Calculated properties

When W substituting for Ru (site 1 of 3) in Ru2Ge3 (space group P-4c2) (1 in 16) is calculated with HSE06 (remark: doubtful: it includes the strain energy of another functional's geometry), the substitution energy is 3.2 eV.
When monoclinic BiBrMnS2 (space group C2/m, #12) is calculated with TM (remark: not the ground state), the largest on-site spin moment is 4.415 μ_B.